GFN1-xTB (tight binding) gives indium substituting for copper in CuTi2S4 (I41/amd) (1/4 substitution) a density of states within about 0.4 eV of the Fermi level of 1.140 states/eV per atom.
PET-OMat-S (machine-learned potential) gives CaGa2C2 (P2/m) a lowest optical phonon at the zone centre (negative if imaginary) of 103.2 cm⁻¹.